optB86b-vdW on r2SCAN geometries run on ZrN [Fm-3m], interstitial Rh atom (remark: not checked against measurements; it pushes an atom of N off its site) finished: dissolution energy of Rh, referenced to bulk Rh = 7.90 eV
DFT-r2SCAN run on Os [P63/mmc], substitutional Zn atom (remark: not checked against measurements) finished: dissolution energy of Zn, referenced to bulk Zn = 1.16 eV